Relaxed structures from a DFT study of the aqueous oxidation of the Si-Si bond of SiH(SiH3)(OH)-SiH3 (a cluster model of silicon) by H2O2 with F⁻; 3 further explicit waters, its parts already together, multistep oxidation

They can include metastable forms and fragments. Learned potentials proposed many of the starting structures.

The reactants' complex (1 F, 16 H, 6 O and 3 Si atoms, charge -1, singlet), relaxed in B3LYP-D4 in a continuum of water:
26
pbc="F F F"
O -0.989 -1.165 0.542
Si 0.349 -2.075 0.162
Si 0.474 -2.499 -2.15
Si 2.348 -1.049 0.872
O -2.852 2.325 0.105
O -3.304 1.698 1.326
F -1.884 0.357 -1.235
O 0.359 1.646 -1.583
O 0.802 2.57 0.952
O -0.933 0.944 2.345
H -1.374 -0.566 -0.184
H 0.224 -3.37 0.888
H 0.771 -1.247 -2.896
H -0.796 -3.068 -2.677
H 1.571 -3.469 -2.417
H 2.255 -0.586 2.284
H 2.69 0.12 0.021
H 3.463 -2.031 0.776
H -2.52 1.549 -0.441
H -2.443 1.47 1.784
H -0.487 1.125 -1.505
H 1.025 1.005 -1.872
H 0.7 2.234 0.024
H 1.735 2.426 1.171
H -0.278 1.537 1.9
H -0.905 0.12 1.808

The products' complex (1 F, 16 H, 6 O and 3 Si atoms, charge -1, singlet), relaxed in B3LYP-D4 in a continuum of water:
26
pbc="F F F"
O -0.668 -0.722 -1.543
Si -1.545 -1.281 -0.275
Si -3.577 -0.132 -0.029
Si 0.276 -1.848 2.205
O -0.709 -1.049 1.141
O 2.099 -1.318 -1.083
F -0.443 1.752 -1.684
O 0.202 1.828 0.857
O 2.751 1.091 0.216
O 2.086 2.222 -2.345
H -0.583 0.295 -1.648
H -1.699 -2.742 -0.48
H -4.368 -0.719 1.087
H -3.319 1.3 0.282
H -4.389 -0.209 -1.272
H -0.454 -2.047 3.479
H 0.664 -3.163 1.641
H 1.478 -1.018 2.447
H -0.178 0.989 1.169
H 1.162 -1.138 -1.304
H 1.872 1.384 0.569
H -0.079 1.88 -0.097
H 2.384 -0.517 -0.592
H 3.381 1.191 0.945
H 1.127 2.064 -2.154
H 2.526 1.907 -1.532

An intermediate (1 F, 16 H, 6 O and 3 Si atoms, charge -1, singlet), relaxed in B3LYP-D4 in a continuum of water:
26
pbc="F F F"
O 0.786 -2.541 -1.314
Si 0.106 -1.129 -0.265
Si 2.283 -0.585 0.446
Si -0.812 -0.127 -2.198
O -0.708 0.228 0.729
O -0.515 -0.016 2.155
F -0.615 -4.329 -2.044
O 0.636 2.365 2.934
O -0.131 2.877 0.348
O -3.426 0.367 0.558
H 1.422 -2.305 -2.007
H -0.651 -2.163 0.486
H 2.813 -1.585 1.418
H 2.416 0.755 1.081
H 3.221 -0.607 -0.716
H -1.843 -1.026 -2.794
H -1.442 1.21 -2.027
H 0.259 0.023 -3.227
H -2.438 0.333 0.609
H -0.071 0.818 2.462
H 0.485 2.735 2.031
H 1.597 2.255 2.999
H -0.345 1.91 0.381
H 0.588 2.951 -0.298
H -3.613 1.125 -0.015
H -0.002 -3.541 -1.735
